Task: estimate the LAK ΔSCF on r2SCAN geometries result for an O atom (neighbours Ga at 1.87 Å (which has 5 O), Ga at 1.91 Å (4 O), In at 2.19 Å (5 O), In at 2.38 Å (6 O)) in amorphous InGaZnO4 (defect-free, quenched sample 3) (remark: not checked against measurements; a learned potential made the glass).
Answer: core-level O 1s binding-energy shift (relative to its element's mean in the defect-free film) 0.65 eV

Q: What does harmonic transition-state theory on r2SCAN+rVV10//rev-vdW-DF2 give for the formation of CH₃CCH₃* and an adsorbed hydrogen atom from CH₃CHCH₃* on silicon-terminated C49-type TiSi₂(021) (Miller indices for a < c < b) (remark: the same calculation in rev-vdW-DF2 missed its lab check on barriers; the saddle has no imaginary mode on a rigid slab)?
A: The log10 of the forward rate constant in s⁻¹ (200 °C) is 1.8, the log10 of the forward rate constant in s⁻¹ (300 °C) is 3.7, the log10 of the forward rate constant in s⁻¹ (400 °C) is 5.0 and the log10 of the backward rate constant in s⁻¹ (300 °C, per site at unit coverages) is 8.5.

Task: estimate the DD-PBE0 result for F interstitial in amorphous In-Zn-O (In:Zn = 1:3) (site of a twofold-coordinated fluoride anion at charge -1, F–Zn distances of 1.96 and 2.31 Å, Fermi energy at the conduction band edge, with respect to ½F₂) (remark: a learned potential made the glass; not checked against measurements; one site in one model).
Answer: formation energy (charge -1) -2.77 eV

Task: estimate the harmonic transition-state theory on optB88-vdW//rev-vdW-DF2 result for BHOC(CF₃)(CHC(CF₃)(O))(ads) → BOC(CF₃)(CHC(CF₃)(O))(ads) + H(ads) on Ir(111) (remark: the same calculation in rev-vdW-DF2 missed its lab check on barriers; the barrier may be too low, as DFT didn't follow the whole path).
Answer: log10 of the forward rate constant in s⁻¹ (200 °C) 9.8, log10 of the forward rate constant in s⁻¹ (300 °C) 10.3, log10 of the forward rate constant in s⁻¹ (400 °C) 10.6 and log10 of the backward rate constant in s⁻¹ (300 °C, per site at unit coverages) 5.8

Q: What does ωB97M-V//ωB97X-D3(BJ) give for gaseous Hf(MeCp)2 (name: bis(methylcyclopentadienyl)hafnium) (remark: a ground state's spin is unsure)?
A: The Hf 5d share of the orbital emptied by vertical ionization is 73 %, the C 2p share of the orbital emptied by vertical ionization is 19 %, the share of the orbital emptied by vertical ionization that lies outside the free atoms' occupied shells is 5 % and the root-mean-square radius of the orbital emptied by vertical ionization is 1.8 Å.

Q: What does HSE06 on r2SCAN geometries give for the four-layer ABAB-stacked (hexagonal) inclusion on (111) in cadmium telluride [F4̄3m, No. 216] (both interfaces combined, period 61 Å) (remark: not checked against measurements; a shift away from the gap comes only from the repetition)?
A: The calculated band gap narrowing is -0.005 eV, the valence band edge relative to the perfect crystal's is 0.006 eV and the conduction band edge relative to the perfect crystal's is 0.011 eV.

Q: What does ωB97M-V/SMD//B3LYP-D4 give for the aqueous cleavage of the In-O bond of In(OH)2(H2O)-OZn(OH)(H2O)2 (a cluster model of an oxide of In, Ga, Zn or Sn, such as IGZO or ITO) by F⁻ (3 further explicit waters, etchant at 1 mol/L, an alternative to the lowest path found, a path on which the metal first binds the new group) (remark: this method missed its lab check; rough, as a constrained structure stands in for a saddle; the metal has fewer neighbors than in many solids, so may react far more easily than its film; the metal may hold too few waters; ωB97M-V's barriers on metals are below measured ones; forms with a further bridge, which can be much lower, were left out)?
A: The Gibbs energy barrier at 25 °C (largest rise from the reactants or any minimum reached first) is 45.5 kJ/mol.

Q: What does optB88-vdW//rev-vdW-DF2 give for *CHCOH → *CCOH + *H over Ru(101̄5) (remark: not checked against measurements)?
A: The reaction energy (each species adsorbed separately) is -0.49 eV.

Task: estimate the r2SCAN+rVV10 result for a freestanding (001)-oriented ZrO₂ thin film 6 cation layers thick, cut from the ferroelectric orthorhombic Pca2_1 phase (polar direction c, strained -1.5% along both in-plane directions, no surface passivation, sides designated by the polarization of the bulk-truncated slab) (remark: not checked against measurements; the film left that phase as it relaxed, and what it became depends on the search).
Answer: mean bond length in cation layer 1 (counted from the polarization's positive face) 2.054 Å, mean bond length in cation layer 2 (counted from the polarization's positive face) 2.115 Å, mean bond length in cation layer 3 (counted from the polarization's positive face) 2.136 Å, mean bond length in cation layer 4 (counted from the polarization's positive face) 2.136 Å, mean bond length in cation layer 5 (counted from the polarization's positive face) 2.115 Å and mean bond length in cation layer 6 (counted from the polarization's positive face) 2.054 Å

Task: estimate the LAK on r2SCAN geometries result for an O atom (neighbours Zn at 1.95 Å (which has 4 O), In at 2.03 Å (6 O), In at 2.06 Å (5 O); 2.58 Å from the defect) at interstitial H (charge -1; as H on metal; nearest metals Ga at 1.6 Å, In at 2.1 Å, Ga at 2.9 Å, Ga at 3.3 Å and Ga at 3.7 Å) in a-InGaZnO (In:Ga:Zn = 2:1:1) (remark: such values missed their lab check; a learned potential made the glass; usually not the lowest form at this charge; includes a lasting rearrangement of the glass).
Answer: quadrupole coupling C_Q of ¹⁷O 4.90 MHz and field-gradient asymmetry η 0.44

Task: estimate the ωB97X-D3(BJ) result for gaseous ZrCl2(OEt)⁺ (singlet, cation of: dichloro(ethoxo)zirconium).
Answer: Zr-Cl distance (center to ligand) 2.279 Å, Zr-O distance 1.820 Å, Cl-Zr-Cl angle 112 degrees and Cl-Zr-O angle 109 degrees

Q: What does harmonic transition-state theory on optB88-vdW//rev-vdW-DF2 give for the loss of I from Al(CH₃CH(CH₂)CH₃)2I* to form Al(CH₃CH(CH₂)CH₃)2* + I* on the Al₃Sc(111) facet with a mixed aluminum–scandium top layer (remark: the same calculation in rev-vdW-DF2 missed its lab check on barriers; an adsorbate has partly split)?
A: The log10 of the forward rate constant in s⁻¹ (200 °C) is 12.0, the log10 of the forward rate constant in s⁻¹ (300 °C) is 12.1 and the log10 of the forward rate constant in s⁻¹ (400 °C) is 12.1.